Computed values

Sn₄As₃S (Cmmm), neutral arsenic monovacancy (site 1 of 2), supercell size: 32 atoms, reference: pure elements; r²SCAN (remark: doubtful); ΔEf 0.70 eV
TiNi₉Zn₂ (P4/mmm), neutral nickel monovacancy (site 3 of 4), supercell size: 48 atoms, reference: pure elements; r²SCAN; ΔEf 1.57 eV
Zr₂Ta₄C₅Si (Pm), neutral carbon monovacancy (site 4 of 5), supercell size: 24 atoms, reference: pure elements; GGA-PBEsol; ΔEf 1.66 eV
LaYBC2 (I4mm), neutral B-on-C antisite (site 2 of 2), 25-atom cell, from the pure elements; GGA-PBEsol; ΔEf 0.49 eV
Zr₂ZnSi (Amm2), neutral zirconium monovacancy (next to 3 Si and 4 Zn), supercell size: 28 atoms, reference: pure elements; DFT-LDA (remark: doubtful: it includes the strain energy of another functional's geometry); ΔEf 4.04 eV
Rb₂HfClBr₅ (I4mm), neutral bromine-on-chlorine antisite defect, supercell size: 36 atoms, reference: pure elements; GGA-PBEsol; ΔEf 0.39 eV
Ti₃Nb₂CN₄ (I4mm), neutral carbon monovacancy, supercell size: 50 atoms, reference: pure elements; r²SCAN; ΔEf 0.45 eV
Y2CI2 (P-3m1), neutral I vacancy, 45-atom cell, from the pure elements; DFT-LDA (remark: doubtful: it includes the strain energy of another functional's geometry); ΔEf 2.59 eV
ordered In₀.₇₅Al₀.₂₅P₀.₆₂₅As₀.₃₇₅ (P1), neutral indium monovacancy (site 2 of 6), supercell size: 32 atoms, reference: pure elements; TM (remark: doubtful: it includes the strain energy of another functional's geometry); ΔEf 3.82 eV
CaLa₂Zn₃ (P4/mmm), neutral zinc-on-lanthanum antisite defect, supercell size: 24 atoms, reference: pure elements; GGA-PBEsol; ΔEf 0.78 eV
Cs₂PaF₇ (C2/c), neutral fluorine monovacancy (site 1 of 4), supercell size: 40 atoms, reference: pure elements; r²SCAN (remark: doubtful: it includes the strain energy of another functional's geometry); ΔEf 4.29 eV
Mg3TiRh4 (P4/mmm), neutral Mg vacancy (site 1 of 3), 32-atom cell, from the pure elements; GGA-PBEsol; ΔEf 3.60 eV
ordered CaMg₀.₅Zn₀.₅Bi₂ (I-4m2), neutral calcium monovacancy, supercell size: 32 atoms, reference: pure elements; HSE (remark: doubtful: it includes the strain energy of another functional's geometry); ΔEf 2.66 eV
Y2SSeH2 (P-3m1), neutral Se-on-S antisite, 54-atom cell, from the pure elements; r²SCAN; ΔEf 0.51 eV
TaIr₇ (Fm-3m), neutral tantalum-on-iridium antisite defect (next to 12 Ir), 32-atom simulation cell, Ta-rich chemical potentials; GGA-PBEsol (remark: doubtful); ΔEf -2.77 eV
Li2RaGeSe4 (I-42m), neutral Ra vacancy, 32-atom cell, from the pure elements; MS-PBEl (remark: doubtful: it includes the strain energy of another functional's geometry); ΔEf 6.82 eV
Ni₅Cu₄ (I4/mmm), neutral copper-on-nickel antisite defect (next to 6 Cu and 6 Ni), 27-atom simulation cell, Ni-rich chemical potentials; MACE-MPA-0 (machine-learned potential); ΔEf -0.13 eV
Zr6BiSb (Pm-3), neutral Bi interstitial, 32-atom cell, from the pure elements; GGA-PBEsol; ΔEf 2.77 eV
Cs₂NaAsBr₆ (Fm-3m), neutral copper interstitial defect, supercell size: 30 atoms, reference: pure elements; r²SCAN; ΔEf 0.98 eV
TiMo₃C₂N₂ (P3m1), neutral hydrogen interstitial defect, supercell size: 32 atoms, reference: pure elements; GGA-PBEsol; ΔEf -0.25 eV
Mg₃RhAl₃Si₂ (P31m), neutral silicon monovacancy, supercell size: 54 atoms, reference: pure elements; r²SCAN (remark: doubtful); ΔEf 0.77 eV
ordered MgPbS₁.₇₅Se₀.₂₅ (C2/m), neutral magnesium monovacancy (next to 5 S and 1 Se), supercell size: 32 atoms, reference: pure elements; HSE (remark: doubtful: it includes the strain energy of another functional's geometry); ΔEf 4.66 eV
Ca₂Pd₃Au (R-3m), neutral calcium-on-gold antisite defect, supercell size: 24 atoms, reference: pure elements; HSE (remark: doubtful: it includes the strain energy of another functional's geometry); ΔEf 1.35 eV
Nb₆NiCu (I4/mmm), neutral nickel monovacancy, supercell size: 32 atoms, reference: pure elements; GGA-PBEsol; ΔEf 2.23 eV